Simulation summary

Formula & Case & Theory & Remark & ¹⁷O QCC (C_Q) [MHz] & Quadrupole asymmetry parameter η \\
\hline
low-density amorphous InGaZnO$_4$ (4.75 g/cm³) & O atom (bonded to 2 In and 1 Zn; 3.18 Å from the defect) at an O vacancy holding one H (charge -1; as H on metal; the missing O was bonded to 1 In, 1 Ga and 1 Zn; nearest metals Zn at 1.6 Å, Ga at 2.0 Å, In at 2.5 Å, Ga at 3.2 Å and Zn at 3.7 Å) & r2SCAN meta-GGA & such values missed their lab check; a learned potential made the glass; metals trap two of the electrons, and in HSE06 such forms are almost never as stable as charge +1 & 5.63 & 0.42 \\